According to r2SCAN, In4B2N4AsP [Cm] has a ⟨d_NN⟩ (In site, 3-fold coordination) of 2.200 Å.